First-principles data

trigonal GePbC₂ [P3m1, trigonal], at a pressure of 1 GPa
functional: r2SCAN+rVV10
mean density of states in a window of roughly ±0.4 eV centred on E_F: 0.112 states/eV per atom